Calculated properties

Q: What does r²SCAN with semicore states give for an O atom (bonded to 1 In, 1 Ga and 1 Zn at 1.82 to 2.04 Å) in non-crystalline In–Ga–Zn oxide with [In]:[Ga]:[Zn] = 3:1:1 (pristine structure from quench run 5) (remark: such values missed their lab check; a learned potential made the glass)?
A: The quadrupole coupling C_Q of ¹⁷O is 5.11 MHz.

Q: What does r²SCAN+rVV10 give for the ligand transfer F* + HCl → Cl* + HF, which hands Cl to a top Hf atom (originally bonded to 6 F) on HfF4(-111) (lateral cell area of 1.78 nm²) (remark: this method missed its lab check on barriers; the barrier may be largely the molecule's release from another site)?
A: The activation barrier (from the adsorbed state) is 0.41 eV, the transition-state energy (relative to the separated reactants) is -0.11 eV and the reverse barrier (from the adsorbed products) is 0.11 eV.

Q: What does PBEsol ΔSCF on HSE06 geometries give for an O atom (bonded to 1 B at 1.36 Å and 1 Si at 1.62 Å with an angle of 130°; bonded to the added B; 5.2 Å into the amorphous SiO2 from the interface) at a Si dangling bond (backed by three O) with B in place of the Si (charge 0; 4.1 Å into the amorphous SiO2 from the interface) in a stack of SiO2 on Si0.75Ge0.25(110) pseudomorphic to Si (remark: atoms' shifts narrowly missed their lab check; one small model of the interface)?
A: The core-level O 1s binding-energy shift (relative to the same atom without the defect) is 0.29 eV, the initial-state part of the O 1s shift (relative to the same atom without the defect) is 0.17 eV and the final-state (screening) part of the O 1s shift (relative to the same atom without the defect) is 0.12 eV.

Task: estimate the r2SCAN result for an O atom (bonded to 4 In; 2.58 Å from the defect) at interstitial H (charge +1; as a hydroxyl; nearest metals In at 2.7 Å, In at 2.7 Å, In at 2.7 Å, In at 3.2 Å and In at 3.2 Å) in non-crystalline In–Ga–Zn oxide with [In]:[Ga]:[Zn] = 10:1:1 (remark: such values missed their lab check; a learned potential made the glass; the structure isn't a minimum in HSE06).
Answer: quadrupole coupling C_Q of ¹⁷O 2.29 MHz and field-gradient asymmetry η 0.26

Task: estimate the harmonic transition-state theory on RPBE//rev-vdW-DF2 result for the reaction Co(iPr-dad)2* → Co(iPr-dad)* + iPr-dad* on Co/Si-terminated CoSi(100) precovered with 15.4 Si per nm² (1.56 nm² cell, iPr-dad: 1,4-diisopropyl-1,4-diazabutadiene) (remark: the surface itself rearranges; the layer rearranges into a higher form than its reference, and a lower one may exist; an adsorbed state may be short-lived; the barrier may be far too high, as the path may not begin at the reactant's lowest pose; the layer is metastable; only an estimate, as no saddle converged).
Answer: log10 of the backward rate constant in s⁻¹ (300 °C, per site at unit coverages) -20.4

Task: estimate the r²SCAN with semicore states result for an O atom (bonded to 1 In and 2 Ga at 1.83 to 2.13 Å) in amorphous In-Ga oxide (In:Ga = 1:5) (defect-free, quenched sample 5) (remark: such values missed their lab check; a learned potential made the glass).
Answer: quadrupole coupling C_Q of ¹⁷O 5.09 MHz

Q: What does RPBE//rev-vdW-DF2 give for SiCl2CH3* → CH3* + SiCl2* on Co/Si-terminated CoSi2(110) (remark: not checked against measurements)?
A: The reaction energy (each species adsorbed separately) is 0.29 eV.

Q: What does PBEsol give for the band of the rock of CH3 bonded to C (mixed with the skeletal bend at CH bonded to two C and N; skeletal bend at N bonded to two C and two Mo; the 6th highest in wavenumber of 8 such; one mode per cell) at the reacting site after the step SiH3(NiPr2) → SiH3* + NiPr2* on bare Mo(110) (1.1 nm² cell) (remark: such values missed their lab check in r2SCAN+rVV10; the product may have lower forms)?
A: The harmonic wavenumber is 431 cm-1.

Q: What does PBE0-D3(BJ)/SMD//B3LYP-D4 with no outer waters give for the aqueous conversion of [In(C2H3O2)3(H2O)3] (octahedral, singlet, ligand bound by 3 carboxyl O) to [In(C2H3O2)3(H2O)] (capped trigonal prismatic, singlet, ligand bound by 6 carboxyl O) (balanced by liquid water; ligand, in any protonation state: acetate) (remark: not checked against measurements)?
A: The standard Gibbs energy change at 25 °C is -2.1 kJ/mol.

Task: estimate the B3LYP-D4/C-PCM result for the first transition state in the aqueous oxidation of the Si-H bond of SiH2(GeH3)-H (a cluster model of SiGe) by ClO⁻ (3 further explicit waters, etchant at 1 mol/L, multistep oxidation; at this point: Si-O forms).
Answer: Si-H distance (bond to the leaving group) 1.528 Å, magnitude of the imaginary frequency 70 cm-1, Si-O distance (forming bond) 2.233 Å and angle between the forming bond and the bond to the leaving group 178 degrees

Q: What does rev-vdW-DF2 on r²SCAN+rVV10 geometries give for one Mo atom on free-standing monolayer 1T-SnS2 with one S vacancy in the upper face (remark: not checked against measurements; a trap on the path costs more to leave; from below, a trap on the path costs more to leave)?
A: The barrier to pass through the sheet from where it lands (from above) is 1.09 eV and the barrier to pass through the sheet from where it lands (from below) is 1.58 eV.

Task: estimate the rev-vdW-DF2 result for atomic C adsorbed on Ru/Si-terminated CsCl-type RuSi(110) precovered with 12.3 Si per nm² (simulation cell of 0.97 nm² in the surface plane).
Answer: net Bader charge on the adsorbate -2.24 e, work function change on adsorption -0.10 eV and highest harmonic wavenumber of the adsorbate 858 cm-1

Q: What does LAK on r²SCAN geometries give for an H atom (neighbours Ga at 1.65 Å (which has 4 O), In at 2.16 Å (5 O); nearest O at 2.73 and 2.73 Å) at an O vacancy holding one H (charge +1; as H on metal; the missing O was bonded to 2 In, 1 Ga and 1 Zn; nearest metals Ga at 1.7 Å, In at 2.2 Å, In at 2.5 Å, Zn at 2.5 Å and Ga at 3.2 Å) in non-crystalline In–Ga–Zn oxide with [In]:[Ga]:[Zn] = 2:1:3 (remark: such values missed their lab check, which had only other elements; a learned potential made the glass)?
A: The quadrupole coupling C_Q of ²H is 0.062 MHz and the field-gradient asymmetry η is 0.28.

Task: estimate the PBEsol ΔSCF on r²SCAN geometries result for an interstitial lithium atom adjacent to a carbon atom occupying an oxygen lattice site in m-hafnium oxide (charge -1, on the O site with 4 Hf at 2.14 to 2.25 Å, atom: Hf with 6 O at 2.11 to 2.31 Å, 1 C at 2.13 Å and 1 Li at 2.40 Å, 2.1 Å from the defect) (remark: such values missed their lab check, which had only other elements; the frozen core may make Hf's shifts 10 to 20% too large).
Answer: core-level Hf 4f binding-energy shift (relative to the perfect crystal) -1.15 eV

Task: estimate the HSE06 on r²SCAN geometries result for substitutional Nb on the Si site at the C-core 30° Shockley partial in silicon carbide (SiC) in #216 (Burgers vector 1/6⟨112⟩, line along ⟨110⟩, glide plane (111), core structure: glide set, with its core atoms paired along the line, one defect per 12.3 Å of line) (remark: not checked against measurements).
Answer: most stable charge state (at the core, Fermi level at mid-gap) 1 e, most stable charge state (in the bulk, Fermi level at mid-gap) 1 e and transition level above the bulk valence band (+1/-1, at the core) 1.75 eV

Task: estimate the HSEsol result for Pd on Sn's site in rutile SnO2 in P42/mnm (in its lowest form at each charge) (remark: the supercell may bias an open shell's anisotropy; not checked against measurements).
Answer: lowest principal value of the elastic dipole (positive if it expands the crystal) (charge -1, Fermi level at the valence band top) -2.5 eV, middle principal value of the elastic dipole (positive if it expands the crystal) (charge -1, Fermi level at the valence band top) -1.9 eV and highest principal value of the elastic dipole (positive if it expands the crystal) (charge -1, Fermi level at the valence band top) 4.4 eV

Task: estimate the B3LYP-D4/C-PCM with no outer waters result for Fe(C8H4O4)(H2O)4⁺ (aq) (octahedral, sextet, ligand bound by 2 carboxyl O; ligand, in any protonation state: phthalate).
Answer: highest harmonic wavenumber 3811 cm-1

Task: estimate the LAK on r²SCAN geometries result for an O atom (bonded to 1 Ga and 3 Zn; 2.87 Å from the defect) at an O vacancy (charge 0; the missing O was bonded to 1 Ga and 3 Zn; nearest metals Ga at 1.4 Å, Zn at 1.7 Å, Zn at 2.0 Å, Zn at 2.3 Å and Zn at 3.4 Å) in gallium zinc oxide (amorphous, 1 Ga per 5 Zn) (remark: such values missed their lab check; a learned potential made the glass).
Answer: quadrupole coupling C_Q of ¹⁷O -1.98 MHz

Q: What does r2SCAN give for a zinc-site vacancy in zinc selenide (ZnSe) (total magnetic moment 0 μB for q = 0 and 1 μB for q = -1, metastable configuration at q = -1) (remark: the spin is unsure; one charge would lose its carrier to a band)?
A: The mass-weighted displacement ΔQ between the charge states (0/-1) is 12.49 amu^½ Å and the largest displacement of an atom between the charge states (0/-1) is 0.71 Å.

Q: What does rev-vdW-DF2 give for C2H5 adsorbed on silicon-terminated NiSi2(111) after deposition of 15.6 at./nm² of silicon (simulation cell of 1.15 nm² in the surface plane) (remark: the surface itself rearranges; the layer rearranges into a lower form than its reference)?
A: The shortest bond from adsorbate C to surface Si is 1.90 Å, the C-H bond length within the adsorbate is 1.10 Å and the C-C bond length within the adsorbate is 1.53 Å.

Q: What does a mean-field microkinetic model on RPBE//rev-vdW-DF2 (worse than guessing on published processes) give for thermal ALD of Ni2Al3 on Al-terminated Ni2Al3(10-11) from NiCp2, then AlI3, then H2 (doses: 10 Pa for 2 s then 100 Pa for 10 s then 100 Pa for 10 s, with 5 s purges) (remark: this model missed its lab check; the model has no sink for the precursor's carbon, so any that stays limits growth; no growth of Ni2Al3; that may be false, as this functional puts deposition too far uphill; not yet steady)?
A: The net Al growth per cycle (400 °C) is -0.0080 atoms/nm² and the net Ni growth per cycle (400 °C) is 0.00 atoms/nm².

Q: What does ωB97M-V/SMD//B3LYP-D4 with no outer waters give for the aqueous equilibrium [Mo(H2O)6]³⁺ + C2H4NO2⁻ ⇌ [Mo(C2H4NO2)(H2O)4]²⁺ + 2 H2O (ligand, in any protonation state: glycinate) (remark: this method missed its lab check; the method's mean absolute error on like measurements is 9.3 log units)?
A: The log10 of the binding constant at 25 °C is 21.1 and the standard Gibbs energy of reaction at 25 °C is -120.2 kJ/mol.

Q: What does ωB97M-V/SMD//B3LYP-D4 give for the scission of the Si-N bond of SiF3-N(SiH3)2 (a Si3N4 model cluster) by OH⁻ in aqueous solution (no explicit water beyond the model, etchant concentration 1 mol·L⁻¹, associative mechanism) (remark: this method missed its lab check; with so few waters the barrier may be far off; ωB97M-V's Si-N barriers are far below those from measured etch rates)?
A: The gas-phase electronic part of the Gibbs energy barrier at 25 °C is 72.6 kJ/mol, the continuum solvation part of the Gibbs energy barrier at 25 °C is 40.0 kJ/mol, the zero-point part of the Gibbs energy barrier at 25 °C is -9.6 kJ/mol, the thermal enthalpy part of the Gibbs energy barrier at 25 °C is 0.6 kJ/mol and the entropic (-TΔS) part of the Gibbs energy barrier at 25 °C is -3.6 kJ/mol.

Q: What does HSE06 give for an interstitial hydrogen atom adjacent to a titanium atom occupying an aluminum lattice site in aluminum nitride (AlN) (charge +1, spin 1/2, about Cs symmetry, nucleus: Al with 4 N at 1.89 to 1.90 Å, 3.2 Å from the atom with the most spin, mean of 2 alike) (remark: this charge is never the stable one; the isotropic part lacks core polarization)?
A: The principal ²⁷Al hyperfine value (smallest in size) is 2.47 MHz, the principal ²⁷Al hyperfine value (middle in size) is 3.30 MHz and the principal ²⁷Al hyperfine value (largest in size) is 4.85 MHz.